DFT results

Formula	Symmetry	Case	Functional	Remark	Result
CsInBr3	R-3, No. 148	-	GAM	doubtful	average electronic part of the relative permittivity 5.707; polarization-averaged long-wavelength refractive index 2.389
LaAuCuPt	Cmc21, No. 36	-	PET-MAD-S 1.6 (machine-learned potential)	-	compression modulus 93 GPa
SrLaZn2Si2 (11-20)	P-3m1, No. 164	4.2 Å film	TASK	-	work function 2.66 eV
MoNi7	Fm-3m, No. 225	Ta dopant on a Mo site (Ta_Mo), 1 in 4	r2SCAN meta-GGA	-	density of electronic states g(E) within roughly 0.4 eV on either side of the Fermi level 1.069 states/eV per atom; spin polarisation of the electronic states near the Fermi level -35.31 %; net spin magnetic moment per cell 7.889 Bohr magnetons; maximum spin magnetic moment on a single atom 0.951 Bohr magnetons